Computed values

Task: estimate the DFT (r2SCAN) result for Ag2PdRuF8 [P-1].
Answer: one-dimensional r.m.s. amplitude of vibration of silver atoms at 0 K 0.050 angstrom, one-dimensional r.m.s. amplitude of vibration of palladium atoms at 0 K 0.043 angstrom, one-dimensional r.m.s. amplitude of vibration of ruthenium atoms at 0 K 0.038 angstrom and one-dimensional r.m.s. amplitude of vibration of fluorine atoms at 0 K 0.073 angstrom

Q: What does r²SCAN with spin–orbit coupling give for electrons in AgP3Se6 [C2] (remark: The undoped crystal's own electrons and holes change the coefficient by 10 μV/K or more up to 10¹⁸ per cm³ at 900 K, and the second set's often at heavier doping and lower temperature too. Those values hang on the gap, and on giving electrons and holes the same relaxation time. r2SCAN usually makes a gap too narrow. HSE06 gives these bands a gap of 1.38 eV)?
A: The Seebeck coefficient α for a doping density of 1e+18/cm³ at 300 K is -479 μV K⁻¹, the Seebeck coefficient α for a doping density of 1e+19/cm³ at 300 K is -288 μV K⁻¹, the Seebeck coefficient α for a doping density of 1e+20/cm³ at 300 K is -133 μV K⁻¹ and the Seebeck coefficient α for a doping density of 1e+21/cm³ at 300 K is -47 μV K⁻¹.

Task: estimate the DFT (r2SCAN) result for MAX-phase InNZr2.
Answer: per cent change in a-axis length for a unit-cell volume change of 1 per cent 0.34 and percent change in lattice parameter c per 1% change in volume 0.32

Q: What does r²SCAN+U give for BaNiNpO6 [C2] (at 300 K)?
A: The cubic-to-harmonic force ratio in percent at classical thermal displacements is 15, the 4ph percentage of the scattering rate of heat-carrying modes is 7 and the percentage of lattice thermal conductivity from wave-like tunnelling is 6.